Computed values

At the DFT (LDA) level, tetragonal RbGaH₄ (I-4m2) (shear strain of +3% between the [001] and [110] directions) shows a me* of 0.35 m_0.